DFT results

With WC, we obtain for a neutral O vacancy (next to 1 Cd and 3 Mn) in Cd2Mn3O8 (P63mc) (26-atom cell) a calculated maximum bandgap in the neighbourhood of the Fermi energy of 0.521 eV and a calculated gap between the highest occupied and lowest unoccupied levels of 0.521 eV.
With GGA-PBE, we obtain for CSi4 (P1, No. 1) a theoretical density of 2.618 g/cc, a ⟨d_NN⟩ of 2.049 Å and a mean C–neighbor distance (4 nearest neighbors) of 1.977 Å.